* B2 NiMn (Pm-3m), Au substituting for Ni, 1 in 16: r2SCAN substitution energy 0.71 eV
* MgCd₂SSe₂ (Imm2, No. 44), selenium-site arsenic, 1 out of 10: SevenNet-l3i5 (machine-learned potential) substitution energy 1.70 eV
* intermetallic BaSrGa₂Al₂ (P4mm, No. 99), gallium-site germanium (site 1 of 2), 1 out of 8: HSE06 substitution energy -0.02 eV
* platinum silicide Pt₂Si₃ (P6₃/mmc, No. 194), silicon-site tungsten (4-fold site), 1 out of 18: r2SCAN substitution energy 2.56 eV
* Pb3O4 (Pbam), Ga substituting for Pb (site 2 of 2), 1 in 12: rSCAN (remark: doubtful: it includes the strain energy of another functional's geometry) substitution energy 0.00 eV
* Ga₆AlP₃As₄ (Cm, No. 8), gallium-site lead (site 3 of 6), 1 out of 18: HSE06 (remark: doubtful: it includes the strain energy of another functional's geometry) substitution energy 2.38 eV
* Ti3Sn (Pm-3m), Cu substituting for Sn, 1 in 8: LDA (remark: doubtful: it includes the strain energy of another functional's geometry) substitution energy 0.95 eV
* ZrNb3C3 (R3m), Ti substituting for Zr, 1 in 4: r2SCAN substitution energy -0.13 eV
* Mg₄STe₃ (Pmn2₁, No. 31), sulfur-site antimony, 1 out of 4: SevenNet-l3i5 (machine-learned potential) substitution energy 2.43 eV
* Mo₂V₂S₇Se (P3m1, No. 156), molybdenum-site scandium (site 1 of 2), 1 out of 6: HSE06+D3(BJ) substitution energy 0.46 eV
* copper chromium gallium oxide Cu₂CrGaO₄ (C2/m, No. 12), copper-site cobalt, 1 out of 8: r2SCAN substitution energy 0.48 eV
* Cd₄ZnS₄Te (I4̄m2, No. 119), sulfur-site bromine (next to 4 Cd), 1 out of 12: SevenNet-l3i5 (machine-learned potential) substitution energy -0.01 eV
* silica (SiO₂) (P1, No. 1), silicon-site tin (site 1 of 4), 1 out of 16: HSE06 (remark: doubtful: it includes the strain energy of another functional's geometry) substitution energy 5.05 eV
* lead germanate (Pb₅Ge₃O₁₁) (P3, No. 143), lead-site antimony (site 7 of 9), 1 out of 15: HSE06 (remark: doubtful: it includes the strain energy of another functional's geometry) substitution energy 1.96 eV
* intermetallic MnFe (P6̄m2, No. 187), iron-site molybdenum, 1 out of 18: SevenNet-l3i5 (machine-learned potential) substitution energy 0.21 eV
* intermetallic MgWRh₆ (P4/mmm, No. 123), magnesium-site aluminum, 1 out of 4: HSE06 (remark: doubtful: it includes the strain energy of another functional's geometry) substitution energy -1.31 eV
* Rb2MgMnF6 (P4/mmm), Ca substituting for Mg, 1 in 4: HSE06 (remark: not the ground state; doubtful: it includes the strain energy of another functional's geometry) substitution energy -0.96 eV
* Ta₃Nb₅C₄N₄ (Cm, No. 8), nitrogen-site phosphorus (site 4 of 4), 1 out of 12: HSE06 substitution energy 2.67 eV
* Pt2Al3 (P-3m1), In substituting for Al (6-fold site), 1 in 27: BLYP (remark: doubtful: it includes the strain energy of another functional's geometry) substitution energy 1.68 eV
* intermetallic ScPtGa (Pnma, No. 62), scandium-site titanium, 1 out of 8: OFR2 (remark: doubtful: it includes the strain energy of another functional's geometry) substitution energy 0.98 eV
* intermetallic Ir₄PtAl₅ (P4/mmm, No. 123), aluminum-site germanium (next to 8 Ir), 1 out of 20: PET-OMAD-S (machine-learned potential) substitution energy 1.96 eV
* InGa5Al2N8 (P-4m2), P substituting for N (next to 1 Al and 3 Ga), 1 in 16: HSE06 substitution energy 1.95 eV
* Cd5Hg3Se2Te6 (Pmm2), P substituting for Te (site 2 of 4), 1 in 12: PBEsol substitution energy 1.21 eV
* gallium aluminum telluride GaAlTe₂ (P6̄m2, No. 187), gallium-site zinc, 1 out of 8: rVV10 (remark: doubtful) substitution energy 0.20 eV
* CaYRh4Ge4 (Cmmm), Co substituting for Rh, 1 in 12: PET-OMat-S (machine-learned potential) substitution energy 0.82 eV
* tantalum aluminum silicide Ta₄AlSi (I422, No. 97), tantalum-site molybdenum, 1 out of 16: r2SCAN substitution energy 0.44 eV
* delafossite PdCoO₂ (R3̄m, No. 166), cobalt-site scandium, 1 out of 7: PBEsol substitution energy -5.01 eV
* LaPt4Zn6 (P-6m2), Au substituting for Zn (11-fold site), 1 in 18: PBEsol substitution energy 0.65 eV
* intermetallic SrPd₂Al (R3̄m, No. 166), strontium-site calcium, 1 out of 8: PET-MAD-S 1.6 (machine-learned potential) substitution energy 0.05 eV
* intermetallic Co₂Al₅ (P6₃/mmc, No. 194), cobalt-site copper (6-fold site), 1 out of 8: r²SCAN-L (remark: doubtful: it includes the strain energy of another functional's geometry) substitution energy 1.46 eV
* intermetallic Zr₂TiGa₂ (C2/m, No. 12), titanium-site tantalum, 1 out of 7: r2SCAN substitution energy 0.52 eV
* V₂Si₂O₇ (C2/m, No. 12), silicon-site gallium, 1 out of 6: r2SCAN substitution energy 2.75 eV